Computed values

At the r²SCAN level, Ti₄SiN₂ in Cmcm shows a minimum over directions of the r2SCAN phonon-limited resistivity ρ at 300 K of 28.87 μΩ-cm. According to r²SCAN, Sc₄AsTe₃ in Cmmm has a minimum over directions of the r2SCAN phonon-limited resistivity ρ at 300 K of 36.95 μΩ-cm. At the r²SCAN level, TiTaN in P4/nmm shows a minimum over directions of the r2SCAN phonon-limited resistivity ρ at 300 K of 26.97 μΩ-cm, a maximum-to-minimum directional resistivity ratio from the r²SCAN functional of 2.21, a ρph(77 K) from Ziman's formula with r2SCAN of 4.14 μΩ-cm, a temperature coefficient of the phonon-limited resistivity at 300 K in r2SCAN of 0.414 % per K, a τ_Drude (300 K, r2SCAN) of 10.8 fs and an unscreened plasma frequency ωp from the r²SCAN functional of 3.70 eV. According to r²SCAN, Ca₂Au₆Ge₃ in R3̄c has a minimum over directions of the r2SCAN phonon-limited resistivity ρ at 300 K of 66.25 μΩ-cm, a maximum-to-minimum directional resistivity ratio from the r²SCAN functional of 1.48, a ρph(77 K) from Ziman's formula with r2SCAN of 19.42 μΩ-cm, a temperature coefficient of the phonon-limited resistivity at 300 K in r2SCAN of 0.340 % per K, a τ_Drude (300 K, r2SCAN) of 4.5 fs and an unscreened plasma frequency ωp from the r²SCAN functional of 3.58 eV.